## wurtzite GaN (P63mc), B on Ga's site next to Fe on Ga's site, charge -1, spin 2, about C1 symmetry, nucleus: Ga with 4 N at 1.91 to 1.97 Å, 3.19 Å from the atom with the most spin
DFT-HSE06 results
remark: the isotropic part lacks core polarization
gallium-69 hyperfine parameter along the principal axis of weakest coupling: 7.30 MHz
⁶⁹Ga A-tensor eigenvalue of intermediate magnitude: 8.23 MHz
largest-magnitude principal value of the ⁶⁹Ga hyperfine tensor: 9.53 MHz

## amorphous In-Zn oxide (In:Zn = 2:1), O atom (bonded to 2 In and 2 Zn; 2.75 Å from the defect) at an O vacancy holding one H (charge -1; as H on metal; the missing O was bonded to 2 In and 2 Zn; nearest metals Zn at 2.1 Å, Zn at 2.2 Å, In at 2.5 Å, In at 2.5 Å and In at 3.2 Å)
DFT-r2SCAN results
remark: not checked against measurements; a learned potential made the glass; the structure isn't a minimum in HSE06; it may ionize in a larger cell; metals trap two of the electrons, and in HSE06 such forms are almost never as stable as charge +1; includes a lasting rearrangement of the glass; without the cell's charged background, about 0.2 eV higher per unit of positive charge; with the core hole its sign may differ
initial-state ΔBE(O 1s) vs. the O mean in the defect-free film: 0.09 eV
initial-state chemical shift of the O 1s XPS binding energy from the same atom's defect-free value: 0.10 eV

## gas-phase formation of Ta(CH3)3(NH2)2 and HCl from Ta(CH3)3(NH2)Cl and NH3 by protonolysis
CCSD(T)//ωB97X-D3(BJ) results
remark: the same calculation in ωB97M-V missed its lab check on activation energies; the saddle lies below the separated products; a lower saddle may exist; its basis overbinds saddles with such heavy atoms, so the barrier is probably too low
activation enthalpy at 298 K relative to the separated reactants on the singlet surface: 66.7 kJ/mol

## hydroxylated wurtzite ZnO(0001), with 5.6 bridging OH per nm², ordered monolayer of the silanetriol C4H12O3Si (O-H* + R-Si(OH)3 → O-Si(OH)2R* + H2O, R = butyl), 3.7 molecules per nm², 2 per cell
optB88-vdW on rev-vdW-DF2 geometries results
remark: not checked against measurements; the polar slab has an unscreened field; the silanes aren't cross-linked; protons moved, so the layer isn't quite the equation's product; includes a rearrangement of the surface
reaction energy per molecule relative to the uncoated surface and gas-phase molecules (negative = favorable): -2.00 eV